compound, case, functional, remark, "binding energy of occupied level 5 (counted from the highest, with levels of like energy grouped) [eV]"
gaseous GeH3Me, name: methylgermane, G0W0@ωB97X-D3(BJ)//ωB97X-D3(BJ), not checked against measurements, 22.8